Calculated properties

formula, symmetry, system, experiment, method, result
AlBP₂, C2/m, -, -, GGA-PBEsol, lattice parameter a 11.88 Å; b-axis length 3.416 Å; c-axis lattice parameter 6.209 Å; interaxial angle β in the conventional cell 99.04 °
WNbSe₂Te₂, P-6m2, "substitutional Cr impurity at the W site, 1 of 4 replaced", -, rev-vdW-DF2, lattice parameter a 3.488 Å; c-axis lattice parameter 13.28 Å; ⟨d⟩ from the doped site to its 6 NNs 2.655 Å; relative change in mean atomic volume -0.674 %
Sn₄PbSeTe₄, I4/mmm, "substitutional Sb impurity at the Te site (next to 6 Sn), doped with 12.5% antimony", -, GGA-PBEsol, lattice parameter a 4.399 Å; c-axis lattice parameter 31.30 Å; ⟨d⟩ from the doped site to its 6 NNs 3.099 Å; relative change in mean atomic volume -0.840 %
InBi, P4/nmm, -, "a = 5.015 Å (tetragonal PbO (B10) type, X-ray diffraction)", GGA-PBEsol, lattice parameter a 4.893 Å; c-axis lattice parameter 4.881 Å
Al₅PAs₃Sb, R3m, -, -, LDA, lattice parameter a 4.028 Å; c-axis lattice parameter 49.45 Å; crystal density 3.673 g/cm^3; avg. NN distance rNN 2.439 Å; smallest interatomic separation 2.362 Å
Sn₂AlCuO₆, R3, "substitutional Cd impurity at the Al site, 1 of 4 replaced", -, GGA-PBE, lattice parameter a 5.375 Å; c-axis lattice parameter 14.06 Å; ⟨d⟩ from the doped site to its 6 NNs 2.277 Å; relative change in mean atomic volume 3.422 %
SnSSe, R3m, -, -, GGA-PBEsol, lattice parameter a 7.489 Å; c-axis lattice parameter 18.29 Å
ordered Mg₀.₅Zn₀.₅Se, Cm, "substitutional N impurity at the Se site (site 3 of 4), doped with 12.5% nitrogen", -, GGA-PBEsol, lattice parameter a 14.76 Å; b-axis length 3.990 Å; c-axis lattice parameter 6.870 Å; ⟨d⟩ from the doped site to its 4 NNs 1.991 Å; relative change in mean atomic volume -8.225 %
Al₄As₂PSb, Pm, -, -, GGA-PBE, lattice parameter a 5.785 Å; b-axis length 4.099 Å; c-axis lattice parameter 8.210 Å
ordered InP₀.₅As₀.₅, R-3m, "substitutional Si impurity at the As site, doped with 14.3% silicon", -, r²SCAN, lattice parameter a 3.918 Å; c-axis lattice parameter 19.71 Å; ⟨d⟩ from the doped site to its 6 NNs 2.845 Å; relative change in mean atomic volume -0.182 %
beta-BiKS₂, -, "substitutional Cl impurity at the S site, 1 of 14 replaced", -, GGA-PBE, lattice parameter a 4.233 Å; c-axis lattice parameter 22.00 Å; ⟨d⟩ from the doped site to its 6 NNs 3.168 Å; relative change in mean atomic volume 2.255 %
Sn₃Mg₂O₈, P6₃mc, "substitutional Li impurity at the Mg site (6-fold site), 1 of 4 replaced", -, r²SCAN, lattice parameter a 6.274 Å; c-axis lattice parameter 9.285 Å; ⟨d⟩ from the doped site to its 6 NNs 2.189 Å; relative change in mean atomic volume 0.424 %
wolframite-type TaScO₄, -, "substitutional Ca impurity at the Sc site, 1 of 4 replaced", -, r²SCAN, lattice parameter a 4.880 Å; b-axis length 5.716 Å; c-axis lattice parameter 5.176 Å; ⟨d⟩ from the doped site to its 6 NNs 2.292 Å; relative change in mean atomic volume 3.248 %
Mg₂GeSiN₄, P2₁, "substitutional C impurity at the N site (site 4 of 4), 1 of 16 replaced", -, GGA-PBEsol, lattice parameter a 5.386 Å; b-axis length 5.110 Å; c-axis lattice parameter 6.577 Å; ⟨d⟩ from the doped site to its 4 NNs 2.025 Å; relative change in mean atomic volume 1.067 %
Ga3Al3As2Sb4, P1, "Si substituting for Sb (site 2 of 4), 1 in 8", -, r²SCAN, lattice parameter a 4.153 Å; b-axis length 6.946 Å; c-axis lattice parameter 11.13 Å; ⟨d⟩ from the doped site to its 4 NNs 2.431 Å; relative change in mean atomic volume -2.327 %
Tl₆Sb₅Bi, P-4m2, "substitutional Ti impurity at the Tl site (site 2 of 3), 1 of 12 replaced", -, GGA-PBE, lattice parameter a 4.817 Å; c-axis lattice parameter 20.29 Å; ⟨d⟩ from the doped site to its 4 NNs 2.706 Å; relative change in mean atomic volume -1.536 %